Formula & Case & Functional & Remark & Integrated IR absorption intensity per cell, summed over both in-plane polarisations [km/mol] \\
\hline
(101) surface of α-cristobalite SiO2 with 4.9 Q³ silanols/nm² & band of the antisymmetric O-C stretch of CH bonded to two O (one mode per cell) at the reacting site after the step O-HfCl3* + HCOOH → O-HfCl2(O2CH)* + HCl (earlier: HfCl4 binds at O-H and loses Cl as HCl), 1.6 nm² supercell & PBEsol & not checked against measurements; another conformer than in r2SCAN+rVV10; the product may have lower forms; rough, from few k-points & 200 \\